Calculated properties

unsupported (010) nanosheet comprising 6 cationic layers of orthorhombic Pca21-ZrO2, polar axis ∥ c, double-sided H2O adsorption at 3 per 27 Å² per face
functional: r2SCAN+rVV10
remark: not checked against measurements
cation layer 1 effective coordination number (layers numbered from the surface, mean of top and bottom): 6.8
cation layer 2 effective coordination number (layers numbered from the surface, mean of top and bottom): 6.8
cation layer 3 effective coordination number (layers numbered from the surface, mean of top and bottom): 6.8

unsupported (101) nanosheet comprising 8 cationic layers of orthorhombic Pca21-HfO2, polar axis along c, under +1.5% biaxial strain, clean surfaces
functional: r2SCAN+rVV10
remark: not checked against measurements; it may have no barrier to the lower form; only metastable
effective CN in cation plane 1, counted from the surface toward which the polarization points: 5.1
effective CN in cation plane 2, counted from the surface toward which the polarization points: 6.6
effective CN in cation plane 3, counted from the surface toward which the polarization points: 6.7
effective CN in cation plane 4, counted from the surface toward which the polarization points: 6.6
effective CN in cation plane 5, counted from the surface toward which the polarization points: 6.4
effective CN in cation plane 6, counted from the surface toward which the polarization points: 6.4